Computed values

detachment of the CCHCHCHCH ring from Rh(cyclo[CCHCHCHCH])* on Rh(211), with both the ring and Rh remaining adsorbed by harmonic transition-state theory on optB88-vdW//rev-vdW-DF2 (remark: the same calculation in rev-vdW-DF2 missed its lab check on barriers; an adsorbate's ring lies on the surface, and has nearly left its metal) => 200 °C forward rate constant, log10(k/s⁻¹) 3.2, 300 °C forward rate constant, log10(k/s⁻¹) 4.9, 400 °C forward rate constant, log10(k/s⁻¹) 6.2
N replacing O near the interface of an amorphous Al2O3 layer on amorphous InGaZnO4, 0.4 Å into the amorphous Al2O3 from interface 2, at a site bonded to 2 Al + 2 In, Fermi level at the VBM of amorphous InGaZnO4, against N2 molecules and O2 molecules by HISS (remark: one site in one model; not checked against measurements) => E_f (q = 0) 5.37 eV, E_f (q = -1) 7.71 eV
amorphous HfO2 film on a monolayer of MoS2, S atom (bonded to 3 Mo at 2.35 to 2.37 Å; 3.1 Å from the defect's centre; 1.5 Å into the monolayer MoS2 from the other interface) at an S vacancy (charge -1; spin moment 1 μB; 1.5 Å into the monolayer MoS2 from the interface) in a stack by HSE06 ΔSCF on HSE06+D3(BJ) geometries (remark: atoms' shifts narrowly missed their lab check; one small model of the interface; the mean of any spin-split line) => S 2p core-level shift relative to the same atom in the defect-free structure -0.49 eV
C on Hf's site near the interface of monoclinic HfO2(001) on amorphous SiO2, interface 2, 0.4 Å deep in monoclinic HfO2, 7 bonds to O by HSE (remark: one site in one model; a metastable level; includes a wider rearrangement of the stack; this method missed its lab check) => ε(+1/0) − E_VBM (monoclinic HfO2) 1.02 eV, (+1/0) trap depth below the conduction band of monoclinic HfO2 (E_C − E_T) 4.66 eV, (+1/0) charge transition level above the VBM of amorphous SiO2 1.63 eV, energy from the +1/0 transition level up to the amorphous SiO2 CBM 5.84 eV, ε(0/-1) − E_VBM (monoclinic HfO2) 5.48 eV, (0/-1) trap depth below the conduction band of monoclinic HfO2 (E_C − E_T) 0.20 eV
Si2N2O with an amorphous structure, reaction Si-N + CH3OH → Si-OCH3 + H-N of one molecule with one Si-N bond, attack on Si bonded to 1 O and 3 N, at one 1.73 Å bond chosen for a low-energy TS, the leaving N linking 3 Si with angles of 93° and 156° to that bond by r2SCAN+rVV10 (remark: not checked against measurements; a learned potential made the glass; other bonds change too) => initial-state energy (molecule next to the bond) referenced to the free gas and the bare glass -0.12 eV
N on O's site in amorphous In-Zn oxide (In:Zn = 1:5), at an O site originally bonded to Zn at 2.08 Å, Zn at 2.08 Å, In at 2.20 Å, In at 2.31 Å, Fermi level at the conduction band minimum, against ½N2 and ½O2 by HSE06 (relaxed in HSE06) (remark: a learned potential made the glass; not checked against measurements, and a related check on crystals missed; one site in one model; includes a lasting rearrangement of the glass) => E_f (q = +1) 5.07 eV
gaseous RhCp(SMe2), name: (cyclopentadienyl)(dimethyl sulfide)rhodium by G0W0@ωB97X-D3(BJ)//ωB97X-D3(BJ) (remark: not checked against measurements; a ground state's spin is unsure) => ionization energy of occupied level 7, counted from the highest, degenerate levels grouped 8.1 eV, ionization energy of occupied level 8, counted from the highest, degenerate levels grouped 8.6 eV, ionization energy of occupied level 9, counted from the highest, degenerate levels grouped 9.2 eV, ionization energy of occupied level 10, counted from the highest, degenerate levels grouped 9.8 eV, ionization energy of occupied level 11, counted from the highest, degenerate levels grouped 10.0 eV, ionization energy of occupied level 12, counted from the highest, degenerate levels grouped 10.5 eV
α-cristobalite SiO2(101) with 4.9 single silanols per nm², reaction O-H* + SiCl4 + MeNH2 → O-SiCl3* + MeNH2·HCl (first ligand exchange), 1.63 nm² cell by transition-state theory on HSE06-D3(BJ)//r2SCAN+rVV10 with a ωB97M-V cluster correction (remark: r2SCAN+rVV10 missed its lab check on barriers) => log10 surface reaction rate constant (s⁻¹, from the adsorbed state, 100 °C) 4.7, log10 surface reaction rate constant (s⁻¹, from the adsorbed state, 200 °C) 6.1, log10 surface reaction rate constant (s⁻¹, from the adsorbed state, 300 °C) 7.0, log10 surface reaction rate constant (s⁻¹, from the adsorbed state, 400 °C) 7.6
wurtzite aluminium nitride, Cr atom occupying an Al lattice site (Cr_Al), total spin moment of 4 μB in the -1 charge state and 5 μB in the -2 charge state by HSE06 + one-dimensional multiphonon theory (remark: such values missed their lab check badly, and real capture can be far faster) => direct non-radiative multiphonon capture cross-section for electrons at 300 K, defect initially in charge state -1 5.4e-18 cm², direct non-radiative multiphonon capture cross-section for electrons at 150 K, defect initially in charge state -1 1.4e-18 cm², direct non-radiative multiphonon capture cross-section for electrons at 450 K, defect initially in charge state -1 9.2e-18 cm², direct multiphonon rate coefficient for electron capture at T = 300 K into the defect with initial charge q = -1 1.1e-10 cm³/s, local Arrhenius activation energy of the electron-capture cross-section σ_n at about 300 K, trap charge -1 before capture 0.04 eV
C_O with added H near the a-Al2O3/a-InGa3Zn2O8 interface, depth in a-InGa3Zn2O8 = 5.9 Å, relative to interface 1 by TASK (remark: one site in one model; the glass itself may hold the carrier; the passivant doesn't stay bonded at the defect; includes a wider rearrangement of the stack; an unsure charge correction; the same calculation in HSE06 missed its lab check) => (+5/+1) charge transition level above the VBM of amorphous InGa3Zn2O8 2.10 eV
adsorbate-free Si(001)-(2×1) strained biaxially by +3.0% in the surface plane, neutral Bi atom on Si's site, A = 2.51 nm² per surface cell by rev-vdW-DF2//r2SCAN+rVV10 (remark: r2SCAN+rVV10 missed its lab check; a bare dimer is flat rather than buckled in some state; a structure isn't fully relaxed; includes a rearrangement of the surface; on this stretched face a flat dimer may be lower; the reference has a trapped carrier, so it depends on that one's depth) => third-layer segregation energy under a dimer row, referenced to the ninth layer, negative if favourable -0.11 eV
a single Sn adatom at an A step (with a square microfacet) of Re(0001) by transition-state theory on r2SCAN+rVV10 (remark: this method missed its lab check on barriers) => rate constant k(25 °C) per path for descent of the step by hopping 5.1e+08 s⁻¹, rate constant k(100 °C) per path for descent of the step by hopping 2.6e+09 s⁻¹, rate constant k(250 °C) per path for descent of the step by hopping 1.6e+10 s⁻¹, rate constant k(400 °C) per path for descent of the step by hopping 4.4e+10 s⁻¹
Al (aluminium) (Fm-3m), S interstitial defect (S_i), lowest-energy site, S coordinated by 4 Al by r²SCAN => partial charge on sulfur from Bader analysis -1.99 e, Bader atomic volume of sulfur 21.5 Å³
HBr(a) → Br(a) + H(a) dissociation step on the Hf/N-terminated HfN(100) facet by harmonic transition-state theory on r2SCAN+rVV10//rev-vdW-DF2 (remark: the same calculation in rev-vdW-DF2 missed its lab check on barriers; probably too high; no saddle, as the path falls straight to the products; a reactant or product has no intact minimum) => log10 of the reverse rate constant in s⁻¹ at 300 °C, per site at unit coverages -10.9
monoclinic HfO2 (P21/c), Si on Hf's site next to Zr on Hf's site, charge +1, spin 1/2, about C1 symmetry, nucleus: Hf with 7 O at 2.02 to 2.27 Å, 2.15 Å from the atom with the most spin by HSE (remark: the isotropic part lacks core polarization) => ¹⁷⁷Hf principal hyperfine coupling constant (smallest in magnitude) -6.75 MHz, ¹⁷⁷Hf HFC principal value A_ii (second largest in magnitude) -8.46 MHz, ¹⁷⁷Hf principal hyperfine coupling constant (largest in magnitude) -9.16 MHz
ZB gallium(III) arsenide, Ta interstitial defect (Ta_i), total spin moment of 3 μB in the +2 charge state and 2 μB in the +1 charge state by HSE (remark: such values missed their lab check) => free-to-bound emission linewidth at 0 K (electron capture in charge state +2) 0.12 eV, 0 K emission peak width (FWHM) for capture of a VBM hole by the +1 charge state 0.14 eV
CdI2-type hafnium disulphide, Ru interstitial defect (Ru_i) by HSE (remark: a lower state may be missing; less sure for a partly filled d or f shell; this method missed its lab check) => E(+2/0) - E_VBM 1.62 eV, E_CBM - E(+2/0) 0.24 eV
bare β-Si3N4(0001), surface N atom (bonded to H and 2 Si; 0.3 Å below the adsorbate-free surface's top heavy atom) beside reacted AsH3 (split into AsH (on N and Si), H (on Si) and H (on N)), coverage 0.67 per nm² by r2SCAN on r2SCAN+rVV10 geometries (remark: the surface is metastable, as it has a lower form; other products may be lower) => ground-state QTAIM charge of N -1.97 e, final-state Bader charge of N, including the core-hole charge -1.54 e
ZnInGaO4 (IGZO) (R3m), As atom occupying a Zn lattice site (As_Zn), ordered host, defect in charge state +1 by PBEsol (partly with r2SCAN force constants) + T-matrix (remark: not checked against measurements; the defect's scattering is probably a little low; a charged defect's resonance can depend on the cell's size; the real, disordered material conducts heat much less well; rough, as it relaxed to another structure than r2SCAN's; that move may be an artifact of one k-point) => lowest resonance frequency in phonon scattering from the phase shifts, including broad resonances 1.8 THz
bare (100)-oriented TiN surface, ordered monolayer of the sulfonic acid C18H38O3S (R-SO3H → RSO3* + ½ H2, R = octadecyl), molecules packed at 3.2 per nm², 2 to a cell by r2SCAN+rVV10 on rev-vdW-DF2 geometries (remark: not checked against measurements) => monolayer formation energy per molecule from the uncoated substrate and the vapor (negative values favorable) -4.41 eV, substrate work function before coating 2.79 eV
monoclinic ZrO2 (P21/c), interstitial C, net spin 0 μB at charge 0 and 1 μB at charge -1, in a metastable form at charge 0 by HSE (remark: one charge is never the lowest (negative U); the host also self-traps holes; from an extrapolated curve; such barriers missed their lab check, and real ones can be far lower) => hole capture barrier E_b (classical, CCD, initial charge state q = -1) 1.29 eV
aqueous H2O2–H3O⁺ oxidation of the Si–Si bond of SiH2(SiH3)–SiH3 as a molecular model of silicon, 3 extra waters included explicitly, relative to the preassociated etchant at 1 M, single-step oxidation path by r2SCAN-D4/SMD//B3LYP-D4 (remark: this method missed its lab check; the change with temperature is unreliable; another saddle is lower in this method) => log10 of the Eyring rate constant per bond (s⁻¹) at 80 °C and 1 M preassociated etchant -2.8
decomposition of adsorbed SiClCH2CHCH2 to adsorbed CH2CHCH2 and adsorbed SiCl on Co/Si-terminated CoSi2(110) by RPBE//rev-vdW-DF2 (remark: the surface itself rearranges) => activation energy (E_a) relative to the adsorbed reactant state 1.10 eV
grain-boundary diffusion of F in the Σ9 (114)[1-10] symmetric tilt boundary of bcc Mo by RPBE (remark: the same calculation in r2SCAN missed its lab check) => solute segregation energy from the preferred site in bulk molybdenum (negative for binding) -2.52 eV